tetragonal PdS, molybdenum-on-palladium substitution (site 3 of 3), substituted fraction x = 1/16 / r2SCAN meta-GGA / net spin magnetization integrated over the cell: 3.926 μB / maximum local spin moment: 2.437 μB
tetragonal TaTiAlO6 (P42nm), neutral antisite tantalum on the aluminum sublattice, supercell of 36 atoms / r2SCAN meta-GGA / net spin magnetization integrated over the cell: 1.999 μB / maximum local spin moment: 0.669 μB
Ba2ZrGeO6 (Fm-3m), Al substituting for Ge, 1 in 4 / TM (remark: doubtful) / net spin magnetization integrated over the cell: 0.325 μB / maximum local spin moment: 0.026 μB
tetragonal Pt14CrMo (P4/mmm), neutral vacant platinum site (site 3 of 5), supercell of 32 atoms / r2SCAN meta-GGA (remark: doubtful) / net spin magnetization integrated over the cell: 4.937 μB
rhombohedral InAgSe2 (R-3m), manganese-on-silver substitution, 25% Mn doping / WC (remark: doubtful: the moment doesn't fit the electron count, so bands are partly filled on this k-mesh) / net spin magnetization integrated over the cell: 4.942 μB / maximum local spin moment: 4.342 μB
rhombohedral ZrPbSc2O6 (R3), magnesium-on-scandium substitution (site 2 of 2), substituted fraction x = 1/8 / DFT (PBEsol) (remark: doubtful) / net spin magnetization integrated over the cell: 0.446 μB / maximum local spin moment: 0.028 μB
Zn3V2O8 (Cmce), Re substituting for V, 1 in 4 / LAK / net spin magnetization integrated over the cell: 1.999 μB / maximum local spin moment: 1.551 μB
triclinic Nb2Cu3O8 (P-1), chromium-on-copper substitution (site 1 of 2), substituted fraction x = 1/6 / vdW-DF-C09 (remark: not the ground state; doubtful: the moment doesn't fit the electron count, so bands are partly filled on this k-mesh) / net spin magnetization integrated over the cell: 3.947 μB / maximum local spin moment: 2.513 μB
hawleyite (CdS), carbon-on-sulfur substitution, substituted fraction x = 1/16 / DFT (PBEsol) / net spin magnetization integrated over the cell: 2 μB / maximum local spin moment: 0.323 μB
rhombohedral NbLaBa2O6 (R-3), titanium-on-niobium substitution, substituted fraction x = 1/4 / r2SCAN meta-GGA / net spin magnetization integrated over the cell: 1 μB / maximum local spin moment: 0.131 μB
rock-salt PbSe, molybdenum-on-lead substitution, substituted fraction x = 1/16 / DFT (PBEsol) (remark: doubtful: the moment doesn't fit the electron count, so bands are partly filled on this k-mesh) / net spin magnetization integrated over the cell: 3 μB / maximum local spin moment: 2.097 μB
orthorhombic Cd4STe3 (Pmm2), antimony-on-cadmium substitution (next to 4 Te), substituted fraction x = 1/16 / r2SCAN+D3(BJ) (remark: doubtful: the moment doesn't fit the electron count, so bands are partly filled on this k-mesh) / net spin magnetization integrated over the cell: 0.750 μB / maximum local spin moment: 0.281 μB
Mg4Sc5Ni (P4/mmm), Cd substituting for Mg (site 1 of 2), 25% Cd / DFT (PBEsol) (remark: doubtful: a missing or small moment may come from starting with too little spin, or none) / net spin magnetization integrated over the cell: 0.046 μB / maximum local spin moment: 0.086 μB / degree of spin polarisation around E_F: 1.66 %
tetragonal Fr4OCl2 (I4/mmm), nitrogen-on-oxygen substitution, substituted fraction x = 1/5 / r2SCAN+D3(BJ) (remark: doubtful: the moment doesn't fit the electron count, so bands are partly filled on this k-mesh) / net spin magnetization integrated over the cell: 1.25 μB / maximum local spin moment: 1.163 μB
rhombohedral AlSc2YO6 (R3), tin-on-aluminum substitution, substituted fraction x = 1/4 / DFT (PBEsol) / net spin magnetization integrated over the cell: 1 μB / maximum local spin moment: 0.212 μB
trigonal Pb2BaS3 (P-3m1), phosphorus-on-sulfur substitution (next to 3 Ba and 3 Pb), 16.7% P doping / N12 (remark: doubtful: the moment doesn't fit the electron count, so bands are partly filled on this k-mesh) / net spin magnetization integrated over the cell: 0.751 μB / maximum local spin moment: 0.131 μB
monoclinic Zr3HfS6Se2 (Cm), bismuth-on-selenium substitution (site 1 of 2), 12.5% Bi doping / DFT (PBEsol) (remark: doubtful: the moment doesn't fit the electron count, so bands are partly filled on this k-mesh) / net spin magnetization integrated over the cell: 0.656 μB / maximum local spin moment: 0.252 μB
GaLiSi2O6 clinopyroxene (C2/c), antimony-on-silicon substitution, substituted fraction x = 1/8 / AM05 / net spin magnetization integrated over the cell: 1 μB / maximum local spin moment: 0.224 μB
orthorhombic AlLaO3 (Imma), germanium-on-aluminum substitution, 25% Ge doping / HSE06 hybrid DFT (remark: doubtful) / net spin magnetization integrated over the cell: 0.222 μB / maximum local spin moment: 0.026 μB
orthorhombic ScLa3O6 (Cmc21), phosphorus-on-oxygen substitution (site 1 of 4), substituted fraction x = 1/24 / DFT (PBEsol) / net spin magnetization integrated over the cell: 1 μB / maximum local spin moment: 0.402 μB
BaCu2GeS4 (P3121), neutral H interstitial, 24-atom cell / r2SCAN meta-GGA / net spin magnetization integrated over the cell: 1 μB / maximum local spin moment: 0.191 μB
orthorhombic MnFr3O4 (Imm2), nitrogen-on-oxygen substitution (6-fold site), substituted fraction x = 1/16 / r2SCAN+rVV10 / net spin magnetization integrated over the cell: 7 μB / maximum local spin moment: 1.555 μB
orthorhombic AlNa3As2 (Ibam), selenium-on-arsenic substitution, substituted fraction x = 1/16 / DD-r2SCANH (remark: doubtful) / net spin magnetization integrated over the cell: 1 μB
orthorhombic Al4Ni3Co (Cmmm), zinc-on-aluminum substitution, 6.25% Zn doping / HISS (remark: doubtful) / net spin magnetization integrated over the cell: 7.495 μB